Calculated properties

Sr2LaNbO6 (Fm-3m); DD-r²SCANH+SOC; calculated smallest direct gap: 5.504 eV
Ca2Y2AgAuSe2Te4 (Amm2); GGA-PBEsol; electron effective mass: 0.57 m_e
Ga$_{2}$InAuLa (Imm2); MS0; volume: 22 Å³/atom
Ru$_{2}$VSi (Fm$\bar{3}$m), under 7.5 GPa; HSE (remark: not the ground state); volume: 12 Å³/atom
GaAlBAs3 (Imm2); PBEsol+D3(BJ)-ATM; longitudinal speed of sound in a polycrystal: 5.752 km/s; transverse speed of sound in a polycrystal: 3.304 km/s; elastic Debye temperature: 409.4 K
Co$_{2}$Mo (Immm), +1% isotropic strain within the (001) plane; r²SCAN; lattice constant a: 2.622 Å; lattice constant b: 3.695 Å; lattice constant c: 7.715 Å; density: 9.502 g/cm³; mean distance to the nearest neighbour: 2.530 Å; shortest distance from Co to its first shell of neighbours: 2.530 Å
GaAgFr$_{2}$F$_{6}$ (Fm$\bar{3}$m); PET-MAD-S 1.6 (machine-learned potential); lowest optical phonon at the zone centre (negative if imaginary): -38.55 cm⁻¹
Mg$_{2}$BaN$_{2}$ (P$\bar{3}$m1); BEEF-vdW; volume: 16 Å³/atom
K2SCl4Br2 (I4/m); GGA-PBEsol; bulk modulus: 14 GPa
CdCu$_{2}$SiS$_{2}$Te$_{2}$ (C2), uniaxial strain ε = +1% along [001]; r²SCAN+D3(BJ)-ATM; volume: 23 Å³/atom
ThMgBr$_{6}$ (C2/m); HSE06+D3(BJ); calculated smallest direct gap: 4.726 eV; hole mass (harmonic mean over directions): 1.404 m_e; shear modulus (Hill average): 12.48 GPa; Young's modulus (Hill average): 31.30 GPa; Poisson's ratio (Hill average): 0.254
Ga$_{2}$Ag$_{2}$TeSe$_{3}$ (C2), in the unit cell of Ag$_{2}$Al$_{2}$TeSe$_{3}$; GGA-PBEsol; calculated smallest direct gap: 0.243 eV